harmonic transition-state theory on r2SCAN+rVV10//rev-vdW-DF2 run on the reaction CH3C(O)NCH2* + O* → CH3C(O)NCH* + OH* on Co(0001) (remark: the same calculation in rev-vdW-DF2 missed its lab check on barriers) finished: log10 k_fwd (s⁻¹ per site, unit coverages) at 200 °C = 4.9, log10 k_fwd (s⁻¹ per site, unit coverages) at 300 °C = 6.3, log10 k_fwd (s⁻¹ per site, unit coverages) at 400 °C = 7.4, common logarithm of the rate constant of the back reaction in s⁻¹ per site, at 300 °C and unit coverages = 5.8
harmonic transition-state theory on optB88-vdW//rev-vdW-DF2 run on reaction Mo((CH3)3CN)2Cl2* → Mo((CH3)3CN)2Cl* + Cl* on Mo(110) (remark: the same calculation in rev-vdW-DF2 missed its lab check on barriers; it probably has a faster way to split; an earlier saddle may be higher) finished: decadic logarithm of the forward rate coefficient in s⁻¹ at 200 °C = 10.0, decadic logarithm of the forward rate coefficient in s⁻¹ at 300 °C = 10.3, decadic logarithm of the forward rate coefficient in s⁻¹ at 400 °C = 10.6, common logarithm of the rate constant of the back reaction in s⁻¹ per site, at 300 °C and unit coverages = 9.2, log10 of the fraction of gas-phase collisions with the surface that lead to reaction at 300 °C = 0.0
harmonic transition-state theory on RPBE//rev-vdW-DF2 run on elementary step AlH(CH3)Cl* + * → Al(CH3)Cl* + H* on θ-CuAl2(001) with Al termination finished: decadic logarithm of the forward rate coefficient in s⁻¹ at 200 °C = 8.3, decadic logarithm of the forward rate coefficient in s⁻¹ at 300 °C = 9.1, decadic logarithm of the forward rate coefficient in s⁻¹ at 400 °C = 9.7, common logarithm of the rate constant of the back reaction in s⁻¹ per site, at 300 °C and unit coverages = 10.3, log10 of the fraction of gas-phase collisions with the surface that lead to reaction at 300 °C = 0.0
harmonic transition-state theory on rev-vdW-DF2 run on reaction of Si3H8* with F* to form SiH3SiH2SiH2* and HF* on Si-terminated C49-TiSi2(021) (cell with a < c < b) (remark: this method missed its lab check on barriers; an adsorbate has partly split; the surface itself rearranges; a lower path, on which other bonds change too, may exist; a much lower path may exist) finished: log10 k_fwd (s⁻¹ per site, unit coverages) at 200 °C = -10.3, log10 k_fwd (s⁻¹ per site, unit coverages) at 300 °C = -6.2, log10 k_fwd (s⁻¹ per site, unit coverages) at 400 °C = -3.3
harmonic transition-state theory on RPBE//rev-vdW-DF2 run on decomposition of surface-bound CHCC to surface-bound CH and C2 on silicon-terminated tetragonal MoSi2(112) (remark: the surface itself rearranges; a much lower path may exist) finished: decadic logarithm of the forward rate coefficient in s⁻¹ at 200 °C = -11.4, decadic logarithm of the forward rate coefficient in s⁻¹ at 300 °C = -7.1, decadic logarithm of the forward rate coefficient in s⁻¹ at 400 °C = -4.1, common logarithm of the rate constant of the back reaction in s⁻¹ per site, at 300 °C and unit coverages = 1.0
harmonic transition-state theory on optB88-vdW//rev-vdW-DF2 run on reaction of adsorbed Al(N(CH3)2)2 with adsorbed TiBr4 to form adsorbed Al(N(CH3)2)2Br and TiBr3 on the Al-terminated (110) surface of γ-TiAl (remark: the same calculation in rev-vdW-DF2 missed its lab check on barriers; the program warned about an electronic state; close to its periodic image, so may depend on the cell's size; a lower minimum lies just before the saddle) finished: log10 k_fwd (s⁻¹ per site, unit coverages) at 200 °C = 10.1, log10 k_fwd (s⁻¹ per site, unit coverages) at 300 °C = 10.5, log10 k_fwd (s⁻¹ per site, unit coverages) at 400 °C = 10.8
harmonic transition-state theory on rev-vdW-DF2 run on bond scission of adsorbed CHNC(CH3)NC that gives CNC(CH3)NC* and H* on ruthenium (0001) (remark: this method missed its lab check on barriers) finished: decadic logarithm of the forward rate coefficient in s⁻¹ at 200 °C = 10.2, decadic logarithm of the forward rate coefficient in s⁻¹ at 300 °C = 10.7, decadic logarithm of the forward rate coefficient in s⁻¹ at 400 °C = 11.0, common logarithm of the rate constant of the back reaction in s⁻¹ per site, at 300 °C and unit coverages = 6.7
harmonic transition-state theory on rev-vdW-DF2 run on the reaction Al(CH3CH(CH2)CH3)I2* → AlI2* + CH3CH(CH2)CH3* on Al-terminated Al3Ti(110) (remark: this method missed its lab check on barriers; an adsorbate has partly split) finished: decadic logarithm of the forward rate coefficient in s⁻¹ at 200 °C = 8.1, decadic logarithm of the forward rate coefficient in s⁻¹ at 300 °C = 8.8, decadic logarithm of the forward rate coefficient in s⁻¹ at 400 °C = 9.3
harmonic transition-state theory on RPBE//rev-vdW-DF2 run on cyclo[CH2CH2CHCHCH]* dissociation to CpH* and H* over N/Ti-terminated TiN(100) finished: decadic logarithm of the forward rate coefficient in s⁻¹ at 200 °C = 4.1, decadic logarithm of the forward rate coefficient in s⁻¹ at 300 °C = 5.7, decadic logarithm of the forward rate coefficient in s⁻¹ at 400 °C = 6.9, common logarithm of the rate constant of the back reaction in s⁻¹ per site, at 300 °C and unit coverages = 10.2
harmonic transition-state theory on RPBE//rev-vdW-DF2 run on surface reaction SiH2F2* → SiH2F* + F* on the Ni-terminated δ-Ni2Si(100) surface (axes b < a < c) (remark: it probably has a faster way to split) finished: decadic logarithm of the forward rate coefficient in s⁻¹ at 200 °C = 0.8, decadic logarithm of the forward rate coefficient in s⁻¹ at 300 °C = 2.8, decadic logarithm of the forward rate coefficient in s⁻¹ at 400 °C = 4.2, common logarithm of the rate constant of the back reaction in s⁻¹ per site, at 300 °C and unit coverages = 7.1, log10 of the fraction of gas-phase collisions with the surface that lead to reaction at 300 °C = -4.0
harmonic transition-state theory on optB88-vdW//rev-vdW-DF2 run on SiF2* → SiF* + F* on the Si-terminated CoSi2(111) surface (remark: the same calculation in rev-vdW-DF2 missed its lab check on barriers) finished: decadic logarithm of the forward rate coefficient in s⁻¹ at 200 °C = 1.8, decadic logarithm of the forward rate coefficient in s⁻¹ at 300 °C = 3.7, decadic logarithm of the forward rate coefficient in s⁻¹ at 400 °C = 5.0, common logarithm of the rate constant of the back reaction in s⁻¹ per site, at 300 °C and unit coverages = 7.4, log10 of the fraction of gas-phase collisions with the surface that lead to reaction at 300 °C = 0.0
harmonic transition-state theory on RPBE//rev-vdW-DF2 run on SiClCH2CHCH2* → SiCH2CHCH2* + Cl* on the Si-terminated NiSi2(111) surface finished: decadic logarithm of the forward rate coefficient in s⁻¹ at 200 °C = 6.1, decadic logarithm of the forward rate coefficient in s⁻¹ at 300 °C = 7.2, decadic logarithm of the forward rate coefficient in s⁻¹ at 400 °C = 8.0, common logarithm of the rate constant of the back reaction in s⁻¹ per site, at 300 °C and unit coverages = 6.5
harmonic transition-state theory on optB88-vdW//rev-vdW-DF2 run on Al(CH3CH(CH2)CH3)Cl2* → AlCl2* + CH3CH(CH2)CH3* on the Al-terminated Al3Ta(110) surface (remark: the same calculation in rev-vdW-DF2 missed its lab check on barriers) finished: decadic logarithm of the forward rate coefficient in s⁻¹ at 200 °C = 6.6, decadic logarithm of the forward rate coefficient in s⁻¹ at 300 °C = 7.7, decadic logarithm of the forward rate coefficient in s⁻¹ at 400 °C = 8.4, common logarithm of the rate constant of the back reaction in s⁻¹ per site, at 300 °C and unit coverages = 12.2, log10 of the fraction of gas-phase collisions with the surface that lead to reaction at 300 °C = 0.0
harmonic transition-state theory on optB88-vdW//rev-vdW-DF2 run on loss of one H atom from adsorbed CH3NCH2 to the Al/Ir-terminated IrAl(110) surface, leaving CH3NCH* and H* (remark: the same calculation in rev-vdW-DF2 missed its lab check on barriers; the saddle has no imaginary mode on a rigid slab) finished: decadic logarithm of the forward rate coefficient in s⁻¹ at 200 °C = 7.5, decadic logarithm of the forward rate coefficient in s⁻¹ at 300 °C = 8.5, decadic logarithm of the forward rate coefficient in s⁻¹ at 400 °C = 9.2, common logarithm of the rate constant of the back reaction in s⁻¹ per site, at 300 °C and unit coverages = 3.6, log10 of the fraction of gas-phase collisions with the surface that lead to reaction at 300 °C = 0.0
harmonic transition-state theory on r2SCAN+rVV10//rev-vdW-DF2 run on the reaction SiH3OC(CH3)(CHC(CH3)(O))* → SiH2OC(CH3)(CHC(CH3)(O))* + H* on Ru/Si-terminated CsCl-type RuSi(110) (remark: the same calculation in rev-vdW-DF2 missed its lab check on barriers; a lower, chelated state may have been missed; it probably has a faster way to split) finished: decadic logarithm of the forward rate coefficient in s⁻¹ at 200 °C = 10.8, decadic logarithm of the forward rate coefficient in s⁻¹ at 300 °C = 11.3, decadic logarithm of the forward rate coefficient in s⁻¹ at 400 °C = 11.7
harmonic transition-state theory on r2SCAN+rVV10//rev-vdW-DF2 run on step in which adsorbed N2H4 and adsorbed F react to give adsorbed NH2NH and adsorbed HF on W(110) (remark: the same calculation in rev-vdW-DF2 missed its lab check on barriers; a lower minimum lies just before the saddle) finished: log10 k_fwd (s⁻¹ per site, unit coverages) at 200 °C = 4.7, log10 k_fwd (s⁻¹ per site, unit coverages) at 300 °C = 6.3, log10 k_fwd (s⁻¹ per site, unit coverages) at 400 °C = 7.4
harmonic transition-state theory on RPBE//rev-vdW-DF2 run on reaction Ni(CH2CHCH2)(Cp)* → Ni(CH2CHCH2)* + (Cp)* on Ni/Si-terminated NiSi(111) precovered with 13.0 Si per nm², cell cross-section 1.16 nm^2 (remark: DFT didn't follow the whole path; the reactant is unbound in this method, so this means little) finished: decadic logarithm of the forward rate coefficient in s⁻¹ at 200 °C = 5.1, decadic logarithm of the forward rate coefficient in s⁻¹ at 300 °C = 6.6, decadic logarithm of the forward rate coefficient in s⁻¹ at 400 °C = 7.7
harmonic transition-state theory on RPBE//rev-vdW-DF2 run on reaction SiH2OC(CH3)(CHC(CH3)(O))* → acac* + SiH2* on Sc/Si-terminated ScSi(010) (axes c < a < b), acac: acetylacetonate (remark: the program warned about an electronic state) finished: decadic logarithm of the forward rate coefficient in s⁻¹ at 200 °C = 9.9, decadic logarithm of the forward rate coefficient in s⁻¹ at 300 °C = 10.5, decadic logarithm of the forward rate coefficient in s⁻¹ at 400 °C = 10.9, common logarithm of the rate constant of the back reaction in s⁻¹ per site, at 300 °C and unit coverages = 3.4
harmonic transition-state theory on optB88-vdW//rev-vdW-DF2 run on reaction Hf(N(CH3)2)(NH2)* + H* → Hf(NH2)* + HN(CH3)2* on Hf/N-terminated HfN(100) (remark: the same calculation in rev-vdW-DF2 missed its lab check on barriers; the program warned about an electronic state; the saddle is only one stage's, and another may be higher; DFT didn't follow the whole path) finished: log10 k_fwd (s⁻¹ per site, unit coverages) at 200 °C = -17.1, log10 k_fwd (s⁻¹ per site, unit coverages) at 300 °C = -11.8, log10 k_fwd (s⁻¹ per site, unit coverages) at 400 °C = -8.1, common logarithm of the rate constant of the back reaction in s⁻¹ per site, at 300 °C and unit coverages = 5.7
harmonic transition-state theory on rev-vdW-DF2 run on SiHCH3* dissociation into CH3* and SiH* on Cu(111) (remark: this method missed its lab check on barriers) finished: decadic logarithm of the forward rate coefficient in s⁻¹ at 200 °C = 0.3, decadic logarithm of the forward rate coefficient in s⁻¹ at 300 °C = 2.5, decadic logarithm of the forward rate coefficient in s⁻¹ at 400 °C = 4.1, common logarithm of the rate constant of the back reaction in s⁻¹ per site, at 300 °C and unit coverages = 9.7
harmonic transition-state theory on RPBE//rev-vdW-DF2 run on bond scission in CH2CH* to give CH2* and CH* on the N-terminated ε-TaN(10-11) slab finished: decadic logarithm of the forward rate coefficient in s⁻¹ at 200 °C = 4.2, decadic logarithm of the forward rate coefficient in s⁻¹ at 300 °C = 5.9, decadic logarithm of the forward rate coefficient in s⁻¹ at 400 °C = 7.0, common logarithm of the rate constant of the back reaction in s⁻¹ per site, at 300 °C and unit coverages = -1.8
harmonic transition-state theory on RPBE//rev-vdW-DF2 run on BN* dissociation to B* and N* on the Rh(211) surface finished: decadic logarithm of the forward rate coefficient in s⁻¹ at 200 °C = 1.3, decadic logarithm of the forward rate coefficient in s⁻¹ at 300 °C = 3.3, decadic logarithm of the forward rate coefficient in s⁻¹ at 400 °C = 4.7, common logarithm of the rate constant of the back reaction in s⁻¹ per site, at 300 °C and unit coverages = 3.7
harmonic transition-state theory on rev-vdW-DF2 run on reaction CoCl* → Co* + Cl* on the Co/Si-terminated CoSi(100) surface (remark: this method missed its lab check on barriers) finished: decadic logarithm of the forward rate coefficient in s⁻¹ at 200 °C = 4.3, decadic logarithm of the forward rate coefficient in s⁻¹ at 300 °C = 5.8, decadic logarithm of the forward rate coefficient in s⁻¹ at 400 °C = 6.8, common logarithm of the rate constant of the back reaction in s⁻¹ per site, at 300 °C and unit coverages = 12.4
harmonic transition-state theory on rev-vdW-DF2 run on loss of one H atom from adsorbed CHNH to the Al/Ni-terminated NiAl(110) surface, leaving HCN* and H* (remark: this method missed its lab check on barriers) finished: decadic logarithm of the forward rate coefficient in s⁻¹ at 200 °C = 0.1, decadic logarithm of the forward rate coefficient in s⁻¹ at 300 °C = 2.4, decadic logarithm of the forward rate coefficient in s⁻¹ at 400 °C = 4.1, common logarithm of the rate constant of the back reaction in s⁻¹ per site, at 300 °C and unit coverages = 2.5